Simulation summary

Compound	Space group	Case	Method	Remark	Result
LiSrAs	P6$_3$/mmc	-	hybrid DFT (HSE06)	-	computed electronic band gap 1.9 eV
In$_7$Cl$_9$	Pa$\bar{3}$	-	r2SCAN+rVV10	-	bulk modulus B 20 GPa
ZrTaN$_2$	P6$_3$/mmc	without spin polarization	DFT (r2SCAN)	-	density 11.09 g/cm^3; cohesive energy of the solid 7.29 eV per atom; N(E$_F$) 0.451 per eV per atom
MgZrN$_2$	P3m1	-	DFT (r2SCAN)	-	density 4.70 g/cm^3; cohesive energy of the solid 5.76 eV per atom
TlIn$_5$Hf$_2$(BO$_3$)$_8$	R$\bar{3}$	neutral missing O atom (v$_{\mathrm{O}}$)	DFT (r2SCAN)	-	vacancy-induced change in total magnetic moment 0.00 μB
NiCuZnSn(1 1 0) surface	F$\bar{4}$3m	-	DFT (r2SCAN)	on (110), next to Ni and Zn	r2SCAN dissociative adsorption energy of H$_2$ (adjacent fragments) -0.12 eV
Zr$_2$N$_2$Te	I4/mmm	-	r2SCAN+rVV10	-	shear elastic modulus 45 GPa; Young's modulus E 118 GPa
ZnGeTe$_2$	P3m1	-	r2SCAN+rVV10	-	computed electronic band gap 1.2 eV
Er$_3$Ni$_{13}$B$_2$	P6/mmm	-	DFT (r2SCAN)	4f moments left out; the magnetic order is undecided	max. atomic moment 0.50 μB; magnetization 0.00 T; unsigned degree of spin polarisation at E$_F$ 0.00 %; energetic preference for ferromagnetism over the lowest-lying alternative ordering -2 meV per magnetic atom
ZnMoO$_4$	P2/c	-	r2SCAN+rVV10	-	bulk modulus B 158 GPa
Ba6Cu4Sc3InO10S4	Amm2	-	DFT (r2SCAN)	-	formation energy -2.5 eV per atom
BiGeSe$_2$I	R3m	-	r2SCAN+D4	-	bulk modulus B 27 GPa
Ca2ThF6	P63/mmc	neutral Th vacancy, Th-rich	r2SCAN+rVV10	-	formation energy E$_f$ -1.1 eV
CdTe$_3$	P$\bar{3}$m1	-	r2SCAN+rVV10	-	computed electronic band gap 0.0 eV
MgCdZnS$_3$	Cc	-	r2SCAN+rVV10	-	formation energy -1.1 eV per atom
Cs$_2$NaTaTe$_4$	P4$_2$/nnm	-	r2SCAN+rVV10	with most of the surface rearranged	crystal elongation from the Wulff construction 1.24; flatness of the equilibrium crystal shape 1; fraction of the Wulff shape covered by the predominant {hkl} family 59 %; Wulff-averaged surface energy 0.26 J/m2; formation energy of a 5 nm nanoparticle -0.813 eV per atom; equilibrium morphology sphericity 0.93
Ba3NiCu2	Cmcm	-	DFT (r2SCAN)	-	magnetic moment 0.0 μB/atom
Sc6GeTe5	C2/m	-	DFT (r2SCAN)	-	bulk modulus B 65 GPa
Er2ZnSe4	R-3m	-	hybrid DFT (HSE06)	4f levels left out	computed smallest direct gap 2.01 eV; computed band gap including spin-orbit coupling 1.84 eV
Ba$_3$NF$_3$(2$\bar{1}$$\bar{1}$6) surface	R$\bar{3}$	-	r2SCAN+rVV10	-	surface energy 0.4 J/m2
YFe$_2$Co$_5$B$_2$	Cmmm	-	DFT (r2SCAN)	-	V/N 11 Å^3/atom
TmNb3MoS8	Cmcm	-	DFT (r2SCAN)	-	shear elastic modulus 53 GPa; Young's modulus E 132 GPa
Mo4PdAuN2	P-3m1	-	DFT (r2SCAN)	-	density 11.42 g/cm^3; decomposition energy ΔE$_d$ (compound minus competing phases) 51 meV atom⁻¹; cohesive energy of the solid 5.20 eV per atom; N(E$_F$) 0.55 per eV per atom
WNi$_{12}$Sn$_2$Te$_2$	Amm2	-	DFT (PBEsol)	-	density 9.71 g/cm^3; decomposition energy ΔE$_d$ (compound minus competing phases) 22 meV atom⁻¹; N(E$_F$) 0.71 per eV per atom
Hf3Mo5Si4	Pm	-	DFT (r2SCAN)	-	density 9.76 g/cm^3; cohesive energy of the solid 6.09 eV per atom; N(E$_F$) 0.531 per eV per atom
SrPbIn2Ge8N14	P3	-	DFT (r2SCAN)	-	formation energy -0.2 eV per atom
Zr$_2$RuPd$_2$(1 1 2) surface	I4/mmm	-	DFT (r2SCAN)	-	surface energy 1.9 J/m2
Ca$_6$Cu$_6$BiSbP$_4$	Amm2	-	r2SCANh	-	density 4.80 g/cm^3; decomposition energy ΔE$_d$ (compound minus competing phases) 206 meV atom⁻¹
ZnGa$_6$Ge$_2$S$_{14}$	C2	-	hybrid DFT (HSE06)	-	computed electronic band gap 2.8 eV
Ni$_{16}$Si$_{31}$B	I$\bar{4}$3m	-	DFT (r2SCAN)	-	density 4.92 g/cm^3; decomposition energy ΔE$_d$ (compound minus competing phases) 27 meV atom⁻¹; cohesive energy of the solid 5.02 eV per atom; N(E$_F$) 0.25 per eV per atom
K$_3$Bi$_2$(AsO$_4$)$_3$	C2/c	-	DFT (r2SCAN)	-	bulk modulus B 48 GPa
CrW$_6$Mo$_7$Te$_{28}$	P$\bar{6}$	-	r2SCAN+rVV10	-	density 8.30 g/cm^3; decomposition energy ΔE$_d$ (compound minus competing phases) 34 meV atom⁻¹; cohesive energy of the solid 4.15 eV per atom